Computed values

CrMnO$_6$V (P4$_2$nm) | r²SCAN+U (remark: the magnetic order is undecided) | maximum on-site magnetic moment 2.57 Bohr magnetons | J$_s$ 0.00 T | energetic preference for ferromagnetism over the lowest-lying alternative ordering -1 meV per magnetic atom
CuO (P6222) | r²SCAN | maximum on-site magnetic moment 0.53 Bohr magnetons | J$_s$ 0.00 T | energetic preference for ferromagnetism over the lowest-lying alternative ordering -87 meV per magnetic atom [experiment: CuO (phase not stated): ordered moment 0.68 μB (for Cu, very low temperature)]
CoFe3O6 (R3) | HSE | maximum on-site magnetic moment 3.94 Bohr magnetons | J$_s$ 0.60 T | energetic preference for ferromagnetism over the lowest-lying alternative ordering -156 meV per magnetic atom
FeNiS (Cmcm) | r²SCAN+rVV10 | maximum on-site magnetic moment 2.97 Bohr magnetons | J$_s$ 0.00 T | magnitude of the spin polarization at the Fermi level 0.0 % | energetic preference for ferromagnetism over the lowest-lying alternative ordering -31 meV per magnetic atom
KNi$_2$O$_6$Te (Ama2) | r²SCAN+rVV10 | maximum on-site magnetic moment 1.62 Bohr magnetons | J$_s$ 0.00 T | energetic preference for ferromagnetism over the lowest-lying alternative ordering -3 meV per magnetic atom
KMnO2 (P-4m2) | r²SCAN | maximum on-site magnetic moment 3.30 Bohr magnetons | J$_s$ 0.16 T | magnitude of the spin polarization at the Fermi level 39 % | energetic preference for ferromagnetism over the lowest-lying alternative ordering -8.9 meV per magnetic atom
As$_3$Cs$_3$Ni$_2$O$_{10}$ (P1) | r²SCAN+U | maximum on-site magnetic moment 1.72 Bohr magnetons | J$_s$ 0.00 T | energetic preference for ferromagnetism over the lowest-lying alternative ordering -3 meV per magnetic atom
LiMnNiSi (P4/nmm) | r²SCAN | maximum on-site magnetic moment 3.54 Bohr magnetons | J$_s$ 0.00 T | magnitude of the spin polarization at the Fermi level 0.0 % | energetic preference for ferromagnetism over the lowest-lying alternative ordering -120 meV per magnetic atom
Co$_2$La$_{10}$Si$_5$ (I422) | r²SCAN | maximum on-site magnetic moment 0.15 Bohr magnetons | J$_s$ 0.03 T | magnitude of the spin polarization at the Fermi level 16 % | energetic preference for ferromagnetism over the lowest-lying alternative ordering 64 meV per magnetic atom
CuLi$_2$O$_4$Si (I$\bar{4}$2m) | r²SCAN | maximum on-site magnetic moment 0.66 Bohr magnetons | J$_s$ 0.00 T | energetic preference for ferromagnetism over the lowest-lying alternative ordering -4 meV per magnetic atom
Al$_3$FeNi$_2$Y$_3$ (P$\bar{6}$2m) | r²SCAN | maximum on-site magnetic moment 2.30 Bohr magnetons | J$_s$ 0.00 T | magnitude of the spin polarization at the Fermi level 0.0 % | energetic preference for ferromagnetism over the lowest-lying alternative ordering -26 meV per magnetic atom
O$_4$PbTc (I4$_1$/a) | r²SCAN | maximum on-site magnetic moment 0.40 Bohr magnetons | J$_s$ 0.00 T | magnitude of the spin polarization at the Fermi level 0.0 % | energetic preference for ferromagnetism over the lowest-lying alternative ordering -14.6 meV per magnetic atom
U3AsP3 (R3c) | r²SCAN | maximum on-site magnetic moment 1.93 Bohr magnetons | J$_s$ 0.47 T | magnitude of the spin polarization at the Fermi level 100 % | energetic preference for ferromagnetism over the lowest-lying alternative ordering 72 meV per magnetic atom
Li$_3$N$_4$Ni$_4$Sr$_3$ (Immm) | r²SCAN (remark: the magnetic order is undecided) | maximum on-site magnetic moment 0.26 Bohr magnetons | J$_s$ 0.00 T | magnitude of the spin polarization at the Fermi level 0.0 % | energetic preference for ferromagnetism over the lowest-lying alternative ordering -3 meV per magnetic atom
U2Mo (Fmmm) | r²SCAN | maximum on-site magnetic moment 0.12 Bohr magnetons | J$_s$ 0.00 T | magnitude of the spin polarization at the Fermi level 0.0 % | energetic preference for ferromagnetism over the lowest-lying alternative ordering -9 meV per magnetic atom
Br$_3$FeK (Pnma) | r²SCAN+U+rVV10 | maximum on-site magnetic moment 3.61 Bohr magnetons | J$_s$ 0.00 T | energetic preference for ferromagnetism over the lowest-lying alternative ordering -1 meV per magnetic atom [experiment: ordered moment 3.7 μB (for Fe, neutron diffraction)]
MnO$_7$Rb$_2$V$_2$ (P4$_2$/mnm) | r²SCAN+U | maximum on-site magnetic moment 4.03 Bohr magnetons | J$_s$ 0.00 T | energetic preference for ferromagnetism over the lowest-lying alternative ordering -1 meV per magnetic atom
Cs2CrBr2Cl2 (Cmce) | GGA-PBE | maximum on-site magnetic moment 3.38 Bohr magnetons | J$_s$ 0.19 T | energetic preference for ferromagnetism over the lowest-lying alternative ordering 0.0 meV per magnetic atom
CoMnNb (Cmcm) | r²SCAN (remark: the magnetic order is undecided) | maximum on-site magnetic moment 2.80 Bohr magnetons | J$_s$ 0.22 T | magnitude of the spin polarization at the Fermi level 2 % | energetic preference for ferromagnetism over the lowest-lying alternative ordering -44 meV per magnetic atom
BaCo$_2$O$_3$ (Cmc2$_1$) | r²SCAN+U+rVV10 | maximum on-site magnetic moment 2.42 Bohr magnetons | J$_s$ 0.00 T | energetic preference for ferromagnetism over the lowest-lying alternative ordering -53 meV per magnetic atom
Br$_3$Fe$_2$I (P1) | PBE+U | maximum on-site magnetic moment 3.60 Bohr magnetons | J$_s$ 0.00 T | energetic preference for ferromagnetism over the lowest-lying alternative ordering -4 meV per magnetic atom
CoI$_{10}$Y$_6$ (P$\bar{1}$) | r²SCAN+U+rVV10 | maximum on-site magnetic moment 1.42 Bohr magnetons | J$_s$ 0.00 T | energetic preference for ferromagnetism over the lowest-lying alternative ordering -2 meV per magnetic atom
BSi$_2$Ti$_3$V$_3$ (P$\bar{6}$2m) | r²SCAN | maximum on-site magnetic moment 0.76 Bohr magnetons | J$_s$ 0.00 T | magnitude of the spin polarization at the Fermi level 0.0 % | energetic preference for ferromagnetism over the lowest-lying alternative ordering -0.7 meV per magnetic atom
vanadium antimonate (I4$_1$md) | GGA-PBE | maximum on-site magnetic moment 1.35 Bohr magnetons | J$_s$ 0.00 T | magnitude of the spin polarization at the Fermi level 0.0 % | energetic preference for ferromagnetism over the lowest-lying alternative ordering -6 meV per magnetic atom
TaMoOs4Ga2 (P4/mmm) | GGA-PBE | maximum on-site magnetic moment 0.47 Bohr magnetons | J$_s$ 0.00 T | magnitude of the spin polarization at the Fermi level 0.0 % | energetic preference for ferromagnetism over the lowest-lying alternative ordering -6 meV per magnetic atom
HfNiO$_6$Ta (P4$_2$nm) | GGA-PBE | maximum on-site magnetic moment 0.80 Bohr magnetons | J$_s$ 0.11 T | energetic preference for ferromagnetism over the lowest-lying alternative ordering 0.0 meV per magnetic atom
Cl$_5$CrCs$_2$K (I4/mcm) | GGA-PBE | maximum on-site magnetic moment 3.18 Bohr magnetons | J$_s$ 0.00 T | energetic preference for ferromagnetism over the lowest-lying alternative ordering -2.4 meV per magnetic atom
ZnCo4O5 (I-4) | r²SCAN+U | maximum on-site magnetic moment 2.45 Bohr magnetons | J$_s$ 0.00 T | energetic preference for ferromagnetism over the lowest-lying alternative ordering -64.5 meV per magnetic atom
GaMnSc (P$\bar{6}$2m) | r²SCAN | maximum on-site magnetic moment 3.79 Bohr magnetons | J$_s$ 0.00 T | magnitude of the spin polarization at the Fermi level 0.0 % | energetic preference for ferromagnetism over the lowest-lying alternative ordering -112 meV per magnetic atom
CaNi$_3$O$_6$ (C2/m) | r²SCAN | maximum on-site magnetic moment 1.59 Bohr magnetons | J$_s$ 0.00 T | energetic preference for ferromagnetism over the lowest-lying alternative ordering -8 meV per magnetic atom
Mn(SO4)(OH) (C2/c) | GGA-PBE | maximum on-site magnetic moment 3.16 Bohr magnetons | J$_s$ 0.00 T | energetic preference for ferromagnetism over the lowest-lying alternative ordering -35 meV per magnetic atom
CaMnO$_4$ (I4$_1$/a) | r²SCAN | maximum on-site magnetic moment 0.81 Bohr magnetons | J$_s$ 0.16 T | magnitude of the spin polarization at the Fermi level 100 % | energetic preference for ferromagnetism over the lowest-lying alternative ordering 4 meV per magnetic atom